Computed values

Compound	System	Functional	Remark	¹⁷O quadrupolar coupling constant C_Q [MHz]
low-density a-InGaZnO₄ (ρ = 5.53 g/cm³)	O atom (bonded to 2 In and 1 Ga; to 2 In and 2 Ga without the defect; 3.01 Å from the defect) at interstitial H (charge -1; as a hydroxyl; nearest metals Ga at 2.3 Å, Ga at 2.4 Å, Ga at 3.0 Å, Ga at 3.0 Å and Ga at 3.1 Å)	LAK on r²SCAN geometries	such values missed their lab check; a learned potential made the glass; metals trap two of the electrons, and in HSE06 such forms are almost never as stable as charge +1; includes a lasting rearrangement of the glass; the sign means little, as η is near 1	-2.83